First-principles data

Compound & Symmetry & Case & Theory & Remark & Electron effective mass m* [m₀] \\
\hline
Y2Si2O7 & P21/m & +6.75% shear strain between [001] and [010] & r2SCAN & - & 0.49 \\
orthorhombic CaHf$_{3}$O$_{9}$Pb$_{2}$ & Cmmm & - & PBEsol & - & 0.56 \\
W2VReS8 & Imm2 & - & rev-vdW-DF2 & - & 0.76 \\
Cd4SnSe5 & I-4 & - & HSE06 & - & 2.80 \\
orthorhombic Cl$_{2}$OZn$_{2}$ & Fddd & uniaxial strain ε = +1.5% along [001] & PBEsol & - & 0.29 \\
AuS2Cl & C2221 & -1% uniaxial strain along [100] & PBEsol+D3 & - & 0.42 \\
monoclinic Mg$_{4}$SeTe$_{4}$Zn & Cm & biaxial ε$_{∥}$ = +2.25%, (001) plane & PBEsol & - & 0.15 \\
tetragonal As$_{4}$Pt$_{4}$Zr$_{3}$ & I-42m & - & HSE06 & - & 0.25 \\
rhombohedral LaO$_{3}$Y & R-3 & biaxial ε$_{∥}$ = -1.5%, (11-20) plane & HSE06 & - & 0.57 \\
monoclinic C$_{2}$N$_{2}$O$_{6}$S$_{2}$ & C2/c & pressurized to 6 GPa & mBEEF & - & 2.91 \\
orthorhombic Ba$_{2}$BiO$_{6}$Ta & Amm2 & - & rSCAN & doubtful & 7.50 \\
chalcopyrite InLiTe$_{2}$ & - & - & GLLB-SC & - & 0.25 \\
tarbuttite (HO$_{5}$PZn$_{2}$) & - & - & PBEsol+D3 & - & 0.42 \\
orthorhombic ordered Cd$_{0.2}$Zn$_{0.8}$O & Immm & - & r2SCAN & - & 0.19 \\
monoclinic Ge$_{2}$K$_{2}$Se$_{5}$ & P2$_{1}$/c & - & r2SCAN+rVV10 & - & 0.45 \\
monoclinic BrClIn$_{2}$Te$_{2}$ & Cm & - & r2SCAN+rVV10+SOC & - & 0.33 \\